First-principles data

According to DFT (r2SCAN), GaN (P63mc) with Si on 6.25% of the N sites (2.7×10²¹ cm⁻³) (periodic array of neutral dopants, at the undoped r2SCAN lattice, no spin-orbit coupling) (remark: not checked against measurements; the valence band edge is ill-defined) has a theoretical mean energy of the lowest minority-spin impurity band in the gap (above the valence band edge) of 0.21 eV, a theoretical bottom of the lowest minority-spin impurity band in the gap (above the valence band edge) of -0.40 eV, a theoretical top of the lowest minority-spin impurity band in the gap (above the valence band edge) of 0.66 eV, a filling fraction of the lowest-lying minority-spin impurity band within the gap of 100 %, a share on Si of the lowest minority-spin impurity band in the gap of 21 % and a lowest minority-spin in-gap IB weight on Si's neighbors of 34 %.